LDA predicts that CdZnTe2(11-20) (P3m1) (4.4 Å film) has an ionization potential of 5.7 eV.